Computed values

| Compound | Space group | Theory | Result | experiment |
|---|---|---|---|---|
| Sr2Mg3Al | R-3m | DFT (r2SCAN) | ρ_calc 2.62 g/cc; energy above the convex hull of competing phases 30 meV atom⁻¹; crystal binding energy relative to isolated atoms 2.18 eV atom⁻¹; density of states at the Fermi level 0.67 per eV per atom | - |
| NiSiAs | Pbca, no. 61 | DFT (r2SCAN) | ρ_calc 6.12 g/cc; crystal binding energy relative to isolated atoms 4.30 eV atom⁻¹; density of states at the Fermi level 0.107 per eV per atom | - |
| K12Ti2SiS12 | P-421c, no. 114 | DFT (LDA) | ρ_calc 2.22 g/cc | - |
| PdH (palladium hydride) | R-3m, no. 166 | DFT (r2SCAN) | ρ_calc 9.49 g/cc; energy above the convex hull of competing phases 47 meV atom⁻¹; crystal binding energy relative to isolated atoms 3.28 eV atom⁻¹; density of states at the Fermi level 0.28 per eV per atom | PdH (Fm-3m): cohesive energy = 3.29 eV per atom |
| B2 TiOs | Pm-3m, no. 221 | DFT (r2SCAN) | ρ_calc 13.52 g/cc; energy above the convex hull of competing phases -275 meV atom⁻¹; crystal binding energy relative to isolated atoms 7.21 eV atom⁻¹; density of states at the Fermi level 0.16 per eV per atom | - |
| SbOF | P212121, no. 19 | r2SCAN+D4 | ρ_calc 5.21 g/cc | - |
| epsilon-Ti2N | P42/mnm, no. 136 | DFT (r2SCAN) | ρ_calc 4.95 g/cc; energy above the convex hull of competing phases -70 meV atom⁻¹; crystal binding energy relative to isolated atoms 6.18 eV atom⁻¹; density of states at the Fermi level 0.45 per eV per atom | density = 4.913 g/cm³ (X-ray density) |
| Rb2WO4 (rubidium tungsten oxide) | Fddd, no. 70 | DFT (r2SCAN) | ρ_calc 4.53 g/cc; energy above the convex hull of competing phases 12 meV atom⁻¹; crystal binding energy relative to isolated atoms 5.33 eV atom⁻¹ | - |
| Th-Au-Sn compound ThAuSn | P-6m2, no. 187 | DFT (r2SCAN) | ρ_calc 11.70 g/cc; crystal binding energy relative to isolated atoms 4.91 eV atom⁻¹; density of states at the Fermi level 0.519 per eV per atom | - |
| L12 NaPb3 | - | DFT (r2SCAN) | ρ_calc 9.09 g/cc; energy above the convex hull of competing phases -25 meV atom⁻¹; density of states at the Fermi level 0.50 per eV per atom | - |
| HfSb2 (hafnium antimonide) | P4/nmm, no. 129 | DFT (r2SCAN) | ρ_calc 9.64 g/cc; energy above the convex hull of competing phases 69 meV atom⁻¹; crystal binding energy relative to isolated atoms 4.22 eV atom⁻¹; density of states at the Fermi level 0.37 per eV per atom | - |
| Zr3O (zirconium oxide) | P6322, no. 182 | DFT (r2SCAN) | ρ_calc 6.70 g/cc; energy above the convex hull of competing phases 7 meV atom⁻¹; crystal binding energy relative to isolated atoms 6.49 eV atom⁻¹; density of states at the Fermi level 0.69 per eV per atom | - |